[HSEsol] Ag1 Cu1 Hg1 Pb1 Te4 in I-4: atomic volume = 31.6 Å^3/atom
[r²SCAN] Be1 Se1 Te3 Zn3 in Cm: atomic volume = 25.6 Å^3/atom
[LDA] Y2In2Se5S in Cm: atomic volume = 26.6 Å^3/atom
[r²SCAN] Au3Sn6BiSb2 in C2/m: atomic volume = 26.1 Å^3/atom